Ga3MnHf5 [#193] was studied in r2SCAN (remark: the magnetic order is undecided), where its total magnetic moment per atom equals 0.0 μ_B/atom.
AlBeMnMo2Nb2Si [#46] was studied in r2SCAN, where its total magnetic moment per atom equals 0.0 μ_B/atom.
K2C2O4 [#14] was studied in r2SCAN+rVV10, where its total magnetic moment per atom equals 0.0 μ_B/atom.
Nb40Rb2Sb11Te4I2 [#44] was studied in r2SCAN+rVV10, where its total magnetic moment per atom equals 0.0 μ_B/atom.